| crystal | system | theory | remark | minimum resonant phonon-scattering frequency, sharp or broad, from the phase shifts δ(ω) [THz] |
|---|---|---|---|---|
| 4H-carborundum | iron substitutional on silicon, polytype 4H, Si h-site, defect charge -1, spin 2S = 5 | PBEsol (partly with r2SCAN force constants) + T-matrix | not checked against measurements; the defect's scattering is probably a little low; a charged defect's resonance can depend on the cell's size; leaves out scattering by the defect's spin or reorientation | 6.3 |